Formula & Case & Functional & Remark & Result \\
\hline
C$_{2}$H$_{2}$ on Si(100)-(2×1) with each dimer atom capped by a single H & coverage 0.85 per nm², intact & r2SCAN+rVV10 & at best metastable, as a reacted form is lower in r2SCAN+rVV10 & substrate deformation energy E$_{def}$,sub 0.00 eV; adsorbate contribution to the deformation energy 0.00 eV; interaction energy between the deformed adsorbate and the deformed surface -0.13 eV; adsorption energy contribution from nonlocal vdW correlation -0.10 eV; adsorption ΔZPE 0.02 eV; highest adsorbate harmonic frequency 3514 1/cm \\
atomic O adsorbed on bare tetragonal SrTiO3(001), TiO2-ended & coverage 0.83 per nm² & r2SCAN+rVV10 & the real surface's reconstruction is left out & substrate deformation energy E$_{def}$,sub 0.66 eV; interaction energy between the deformed adsorbate and the deformed surface -3.27 eV; adsorption energy contribution from nonlocal vdW correlation -0.09 eV; adsorption ΔZPE 0.08 eV; highest adsorbate harmonic frequency 915 1/cm \\
RuCp2 adsorbed on bare β-Ga2O3(010) & coverage 0.73 per nm², intact & r2SCAN+rVV10 & the surface is metastable, as it has a lower form & substrate deformation energy E$_{def}$,sub 0.72 eV; adsorbate contribution to the deformation energy 0.42 eV; interaction energy between the deformed adsorbate and the deformed surface -2.40 eV; adsorption energy contribution from nonlocal vdW correlation -0.60 eV \\
SiH(NMe2)3 adsorbed on dried amorphous SiO2, with strained, exposed Si and 1.4 free OH per nm² & coverage 0.69 per nm², intact & r2SCAN+rVV10 & one small patch, and a learned potential made the glass; the surface is metastable, as it has a lower form; at best metastable, as a reacted form is lower in r2SCAN+rVV10 & substrate deformation energy E$_{def}$,sub 1.28 eV; adsorbate contribution to the deformation energy 0.62 eV; interaction energy between the deformed adsorbate and the deformed surface -3.63 eV; adsorption energy contribution from nonlocal vdW correlation -0.63 eV \\
pyridine adsorbed on Ge(100)-(2×1), with one Cl on each dimer atom & coverage 0.78 per nm², intact & r2SCAN+rVV10 & a bond of the surface opens & substrate deformation energy E$_{def}$,sub 1.98 eV; adsorbate contribution to the deformation energy 0.06 eV; interaction energy between the deformed adsorbate and the deformed surface -2.60 eV; adsorption energy contribution from nonlocal vdW correlation -0.46 eV \\
CoCp(CO)2 adsorbed on amorphous Si3N4 with 4.3 NH2 and 4.3 NH per nm² & coverage 0.86 per nm², intact & r2SCAN+rVV10 & one small patch, and a learned potential made the glass; the surface is metastable, as it has a lower form & substrate deformation energy E$_{def}$,sub 0.00 eV; adsorbate contribution to the deformation energy 0.01 eV; interaction energy between the deformed adsorbate and the deformed surface -0.74 eV; adsorption energy contribution from nonlocal vdW correlation -0.45 eV \\
Cr(CO)$_{6}$ on 2×1-reconstructed Si$_{0.5}$Ge$_{0.5}$(100) with both atoms of each dimer capped by one H & coverage 0.82 per nm², intact & r2SCAN+rVV10 & one random arrangement of the alloy & substrate deformation energy E$_{def}$,sub 0.00 eV; adsorbate contribution to the deformation energy 0.00 eV; interaction energy between the deformed adsorbate and the deformed surface -0.41 eV; adsorption energy contribution from nonlocal vdW correlation -0.34 eV \\
SnI$_{4}$/hydroxylated α-Al$_{2}$O$_{3}$(0001), bridging OH density 15.3 nm⁻² & coverage 0.73 per nm², intact & r2SCAN+rVV10 & - & substrate deformation energy E$_{def}$,sub 0.01 eV; adsorbate contribution to the deformation energy 0.01 eV; interaction energy between the deformed adsorbate and the deformed surface -0.70 eV; adsorption energy contribution from nonlocal vdW correlation -0.45 eV; adsorption ΔZPE 0.01 eV; highest adsorbate harmonic frequency 217 1/cm \\
O2 adsorbed on bare Rh(111) & coverage 1.01 per nm², intact & r2SCAN+rVV10 & - & substrate deformation energy E$_{def}$,sub 0.13 eV; adsorbate contribution to the deformation energy 1.08 eV; interaction energy between the deformed adsorbate and the deformed surface -2.90 eV; adsorption energy contribution from nonlocal vdW correlation -0.19 eV; adsorption ΔZPE 0.04 eV; highest adsorbate harmonic frequency 744 1/cm \\
fluorine adatom on a clean copper (100) surface & coverage 0.99 per nm² & r2SCAN+rVV10 & - & substrate deformation energy E$_{def}$,sub 0.09 eV; interaction energy between the deformed adsorbate and the deformed surface -4.30 eV; adsorption energy contribution from nonlocal vdW correlation -0.07 eV; adsorption ΔZPE 0.04 eV; highest adsorbate harmonic frequency 420 1/cm \\
NH2 adsorbed on aminated monoclinic HfO2(001), with 3.8 bridging NH2 and 3.8 bridging OH per nm² & coverage 0.95 per nm², intact & r2SCAN+rVV10 & the surface is metastable, as it has a lower form & substrate deformation energy E$_{def}$,sub 0.32 eV; adsorbate contribution to the deformation energy 0.04 eV; interaction energy between the deformed adsorbate and the deformed surface -1.43 eV; adsorption energy contribution from nonlocal vdW correlation -0.15 eV; adsorption ΔZPE 0.15 eV; highest adsorbate harmonic frequency 3573 1/cm \\
benzene adsorbed on hydroxylated monoclinic ZrO2(-111), with 4.5 bridging OH per nm² & coverage 0.75 per nm², intact & r2SCAN+rVV10 & - & substrate deformation energy E$_{def}$,sub 0.05 eV; adsorbate contribution to the deformation energy 0.01 eV; interaction energy between the deformed adsorbate and the deformed surface -0.84 eV; adsorption energy contribution from nonlocal vdW correlation -0.41 eV \\
InCl$_{3}$ on unpassivated TiN(100) & coverage 0.86 per nm², intact & r2SCAN+rVV10 & partly dissociated, with a bond stretched by over 18% & substrate deformation energy E$_{def}$,sub 0.83 eV; adsorbate contribution to the deformation energy 4.09 eV; interaction energy between the deformed adsorbate and the deformed surface -9.19 eV; adsorption energy contribution from nonlocal vdW correlation -0.46 eV; adsorption ΔZPE 0.01 eV; highest adsorbate harmonic frequency 312 1/cm \\
SiF4 adsorbed on bare W(110) & coverage 0.88 per nm², intact & r2SCAN+rVV10 & partly dissociated, with a bond stretched by over 18%; at best metastable, as a reacted form is lower in r2SCAN+rVV10 & substrate deformation energy E$_{def}$,sub 0.26 eV; adsorbate contribution to the deformation energy 5.49 eV; interaction energy between the deformed adsorbate and the deformed surface -6.67 eV; adsorption energy contribution from nonlocal vdW correlation -0.39 eV; adsorption ΔZPE -0.03 eV; highest adsorbate harmonic frequency 920 1/cm \\
Pt(MeCp)Me3 adsorbed on bare anatase TiO2(101) & coverage 0.86 per nm², intact & r2SCAN+rVV10 & - & substrate deformation energy E$_{def}$,sub 0.07 eV; adsorbate contribution to the deformation energy 0.04 eV; interaction energy between the deformed adsorbate and the deformed surface -0.99 eV; adsorption energy contribution from nonlocal vdW correlation -0.53 eV \\
SiH$_{4}$ on hydroxyl-covered wurtzite ZnO(0001), bridging OH density 5.6 nm⁻² & coverage 0.92 per nm², intact & r2SCAN+rVV10 & the slab has an unscreened polarization field; at best metastable, as a reacted form is lower in r2SCAN+rVV10; a bond of the surface opens & substrate deformation energy E$_{def}$,sub 1.77 eV; adsorbate contribution to the deformation energy 2.40 eV; interaction energy between the deformed adsorbate and the deformed surface -5.03 eV; adsorption energy contribution from nonlocal vdW correlation -0.19 eV; adsorption ΔZPE 0.07 eV; highest adsorbate harmonic frequency 2131 1/cm \\
C$_{2}$H$_{4}$/Ru(0001), clean surface & coverage 0.99 per nm², intact & r2SCAN+rVV10 & - & substrate deformation energy E$_{def}$,sub 0.14 eV; adsorbate contribution to the deformation energy 1.41 eV; interaction energy between the deformed adsorbate and the deformed surface -3.24 eV; adsorption energy contribution from nonlocal vdW correlation -0.34 eV; adsorption ΔZPE -0.01 eV; highest adsorbate harmonic frequency 3119 1/cm \\
SiMe3(NMe2) adsorbed on 4H-SiC(0001), with one H on each top Si atom & coverage 1.02 per nm², intact & r2SCAN+rVV10 & - & substrate deformation energy E$_{def}$,sub 0.00 eV; adsorbate contribution to the deformation energy 0.00 eV; interaction energy between the deformed adsorbate and the deformed surface -0.40 eV; adsorption energy contribution from nonlocal vdW correlation -0.34 eV \\
EtOH adsorbed on a free monolayer of WSe2 & coverage 0.66 per nm², intact & r2SCAN+rVV10 & - & substrate deformation energy E$_{def}$,sub 0.00 eV; adsorbate contribution to the deformation energy 0.00 eV; interaction energy between the deformed adsorbate and the deformed surface -0.29 eV; adsorption energy contribution from nonlocal vdW correlation -0.19 eV \\
SiCl$_{4}$/Pt(111), clean surface & coverage 0.94 per nm², intact & r2SCAN+rVV10 & partly dissociated, with a bond stretched by over 18%; at best metastable, as a reacted form is lower in r2SCAN+rVV10 & substrate deformation energy E$_{def}$,sub 0.21 eV; adsorbate contribution to the deformation energy 4.19 eV; interaction energy between the deformed adsorbate and the deformed surface -5.49 eV; adsorption energy contribution from nonlocal vdW correlation -0.71 eV; adsorption ΔZPE -0.01 eV; highest adsorbate harmonic frequency 569 1/cm \\
trimethylchlorosilane (TMCS) on a bare (100)-oriented MgO substrate & coverage 0.71 per nm², intact & r2SCAN+rVV10 & at best metastable, as a reacted form is lower in r2SCAN+rVV10 & substrate deformation energy E$_{def}$,sub 0.03 eV; adsorbate contribution to the deformation energy 0.05 eV; interaction energy between the deformed adsorbate and the deformed surface -0.58 eV; adsorption energy contribution from nonlocal vdW correlation -0.30 eV \\
NbCl$_{5}$(ads) on bare cubic-phase TaN(100), distorted & coverage 0.65 per nm², intact & r2SCAN+rVV10 & distant slab atoms move, so it may depend on the cell's size; the thin slab distorts; the surface is metastable, as it has a lower form & substrate deformation energy E$_{def}$,sub 1.71 eV; adsorbate contribution to the deformation energy 2.80 eV; interaction energy between the deformed adsorbate and the deformed surface -11.03 eV; adsorption energy contribution from nonlocal vdW correlation -0.83 eV; adsorption ΔZPE 0.04 eV; highest adsorbate harmonic frequency 344 1/cm \\
Co(CO)$_{3}$(NO) on clean C54-TiSi$_{2}$(001) & coverage 0.64 per nm², intact & r2SCAN+rVV10 & partly dissociated, with a bond stretched by over 18%; the thin slab distorts; the surface is metastable, as it has a lower form; at best metastable, as a reacted form is lower in r2SCAN+rVV10 & substrate deformation energy E$_{def}$,sub 0.68 eV; adsorbate contribution to the deformation energy 5.11 eV; interaction energy between the deformed adsorbate and the deformed surface -10.09 eV; adsorption energy contribution from nonlocal vdW correlation -0.60 eV \\
SiI$_{4}$ on unpassivated NiAl(110) & coverage 1.08 per nm², intact & r2SCAN+rVV10 & at best metastable, as a reacted form is lower in r2SCAN+rVV10 & substrate deformation energy E$_{def}$,sub 0.12 eV; adsorbate contribution to the deformation energy 0.10 eV; interaction energy between the deformed adsorbate and the deformed surface -0.95 eV; adsorption energy contribution from nonlocal vdW correlation -0.55 eV; adsorption ΔZPE 0.00 eV; highest adsorbate harmonic frequency 395 1/cm \\
butanal adsorbed on Co(0001), with a full layer of H in fcc hollows & coverage 1.19 per nm², intact & r2SCAN+rVV10 & at best metastable, as a reacted form is lower in r2SCAN+rVV10 & substrate deformation energy E$_{def}$,sub 0.00 eV; adsorbate contribution to the deformation energy 0.00 eV; interaction energy between the deformed adsorbate and the deformed surface -0.46 eV; adsorption energy contribution from nonlocal vdW correlation -0.34 eV \\
pyrrole adsorbed on Mo(110), with half a layer of O in threefold hollows (2×1) & coverage 0.89 per nm², intact & r2SCAN+rVV10 & - & substrate deformation energy E$_{def}$,sub 0.13 eV; adsorbate contribution to the deformation energy 0.12 eV; interaction energy between the deformed adsorbate and the deformed surface -1.30 eV; adsorption energy contribution from nonlocal vdW correlation -0.47 eV \\
TiCl4 adsorbed on graphite(0001) & coverage 0.77 per nm², intact & r2SCAN+rVV10 & - & substrate deformation energy E$_{def}$,sub 0.00 eV; adsorbate contribution to the deformation energy 0.00 eV; interaction energy between the deformed adsorbate and the deformed surface -0.46 eV; adsorption energy contribution from nonlocal vdW correlation -0.34 eV; adsorption ΔZPE 0.01 eV; highest adsorbate harmonic frequency 498 1/cm \\
EtOH adsorbed on Ir(111), with a quarter layer of O in fcc hollows (2×2) & coverage 0.98 per nm², intact & r2SCAN+rVV10 & - & substrate deformation energy E$_{def}$,sub 0.08 eV; adsorbate contribution to the deformation energy 0.06 eV; interaction energy between the deformed adsorbate and the deformed surface -1.29 eV; adsorption energy contribution from nonlocal vdW correlation -0.37 eV \\